At the revTPSS level, WNbAl6 in P4/mmm shows an electronic DOS in a window of about ±0.2 eV centered on the Fermi energy of 0.401 states/eV per atom. At the DFT (PBEsol) level, WZrN₂ in No. 166 shows an electronic DOS in a window of about ±0.2 eV centered on the Fermi energy of 0.460 states/eV per atom and an average Fermi velocity of 6.086 10⁵ m/s. At the DFT (PBE) level, InCu in No. 166 (pressure: 15 GPa) shows an electronic DOS in a window of about ±0.2 eV centered on the Fermi energy of 0.338 states/eV per atom and an average Fermi velocity of 11.92 10⁵ m/s. According to DFT (PBE), an isolated sheet of WTeO₆ (remark: doubtful) has an electronic DOS in a window of about ±0.2 eV centered on the Fermi energy of 0.199 states/eV per atom. At the DFT (PBE) level, ZrSi₃C₂Ge₂ in No. 156 shows an electronic DOS in a window of about ±0.2 eV centered on the Fermi energy of 0.328 states/eV per atom. According to DFT (PBEsol), ZrAgZnC2 in I-4m2 has an electronic DOS in a window of about ±0.2 eV centered on the Fermi energy of 0.432 states/eV per atom. At the DFT-LDA level, PbGeCSi in No. 160 shows an electronic DOS in a window of about ±0.2 eV centered on the Fermi energy of 0.374 states/eV per atom and an average Fermi velocity of 9.134 10⁵ m/s. According to DFT-LDA, a sheet of CoTiO2Br2 (-1% uniaxial strain in its plane, at right angles to a shortest lattice vector) (remark: doubtful) has an electronic DOS in a window of about ±0.2 eV centered on the Fermi energy of 0.541 states/eV per atom and a spin polarization ratio near the Fermi energy of -92.24 %. According to DFT (PBE), Nb₂AsP in No. 44 (-1% biaxial strain parallel to (001)) (remark: doubtful) has an electronic DOS in a window of about ±0.2 eV centered on the Fermi energy of 0.191 states/eV per atom. According to PBE+SOC, InPdY₂Si₄ in No. 123 has an electronic DOS in a window of about ±0.2 eV centered on the Fermi energy of 0.458 states/eV per atom. At the DFT (PBE) level, PtIrSi₂ in No. 11 (+1.5% biaxial strain parallel to (100)) shows an electronic DOS in a window of about ±0.2 eV centered on the Fermi energy of 0.137 states/eV per atom. According to DFT (PBE), NiCoCu₂ in No. 119 has an electronic DOS in a window of about ±0.2 eV centered on the Fermi energy of 1.214 states/eV per atom, an average Fermi velocity of 2.199 10⁵ m/s, a spin polarization ratio near the Fermi energy of -72.75 % and a maximum spin magnetic moment on a single atom of 1.598 Bohr magnetons. According to DFT (PBE), a sheet of NbWSe4 (+1% biaxial strain in its plane) has an electronic DOS in a window of about ±0.2 eV centered on the Fermi energy of 0.551 states/eV per atom. According to r2SCAN meta-GGA, alpha-Sn in No. 227 (uniaxial [111] strain of +3%, laterally clamped) has an electronic DOS in a window of about ±0.2 eV centered on the Fermi energy of 0.044 states/eV per atom. According to r2SCAN meta-GGA, SiGe in No. 194 has an electronic DOS in a window of about ±0.2 eV centered on the Fermi energy of 0.342 states/eV per atom, an average Fermi velocity of 11.62 10⁵ m/s, a G_VRH of 33.31 GPa, an isotropic Young's modulus in the Voigt–Reuss–Hill (VRH) scheme of 87.85 GPa, an E − E(P3m1) of 438.6 meV/atom and a Poisson's ratio νH in the Hill approximation of 0.319. According to PBE+D3(BJ), Cu₆P₃As in No. 166 has an electronic DOS in a window of about ±0.2 eV centered on the Fermi energy of 0.597 states/eV per atom. According to PBE+rVV10L, TaScSb₂Cl₂ in No. 10 has an electronic DOS in a window of about ±0.2 eV centered on the Fermi energy of 0.497 states/eV per atom. According to DFT (PBEsol), NbRuCuAl in Pmmm (+2.4% biaxial strain in the (001) plane) has an electronic DOS in a window of about ±0.2 eV centered on the Fermi energy of 0.551 states/eV per atom, an average Fermi velocity of 4.765 10⁵ m/s and an energy relative to the unstrained structure of 19.10 meV/atom. At the DFT (PBEsol) level, CoVSi₂ in No. 123 shows an electronic DOS in a window of about ±0.2 eV centered on the Fermi energy of 0.825 states/eV per atom and an average Fermi velocity of 1.987 10⁵ m/s. According to DFT (PBE), PtRu₉ in No. 187 (pressure: 3 GPa) has an electronic DOS in a window of about ±0.2 eV centered on the Fermi energy of 0.863 states/eV per atom. At the DFT (PBEsol) level, AlAgCo₂ in No. 225 shows an electronic DOS in a window of about ±0.2 eV centered on the Fermi energy of 1.266 states/eV per atom, an average Fermi velocity of 2.116 10⁵ m/s, a spin polarization ratio near the Fermi energy of -67.60 %, a maximum spin magnetic moment on a single atom of 0.710 Bohr magnetons, a directionally averaged bare plasma frequency of 4.465 eV and a direction-averaged ρλ of 8.796 10⁻¹⁶ Ω m². At the LAK level, Al₆SiGe in No. 187 (remark: doubtful: the k-mesh, or the interpolation on it, may be too coarse) shows an electronic DOS in a window of about ±0.2 eV centered on the Fermi energy of 0.433 states/eV per atom. According to r2SCAN meta-GGA, Tc₂ThSi₂ in No. 139 (+1.6% biaxial strain in (001), no Poisson relaxation) has an electronic DOS in a window of about ±0.2 eV centered on the Fermi energy of 0.776 states/eV per atom and a mean biaxial stress (tension positive) of 5.480 GPa. At the PBE+D3 level, Au₆CSi₂ in No. 189 (pressure: 8 GPa) shows an electronic DOS in a window of about ±0.2 eV centered on the Fermi energy of 0.389 states/eV per atom.